Computed values

We ran r²SCAN0 on triclinic Y₈Sc₇MoO₂₄ (P-1) (remark: the magnetic order is undecided) and found that its net magnetization is 0.00 μB per atom.